DFT results

| formula | system | functional | remark | infrared intensity I_⊥ (per cell, field perpendicular to the surface plane) [km/mol] |
|---|---|---|---|---|
| hydroxylated α-cristobalite SiO2(101) (single silanols, 4.9 OH/nm²) | band of the bend of OH bonded to Ge (one mode per cell) at the reacting site before the step Ge-O-H* + HfCl4 → Ge-O-HfCl3* + HCl (earlier: GeCl4 binds at O-H and loses Cl as HCl, then H2O replaces the grafted group's Cl with OH, releasing HCl (three times)), 1.6 nm² surface cell | r2SCAN+rVV10 | not checked against measurements | 4.6 |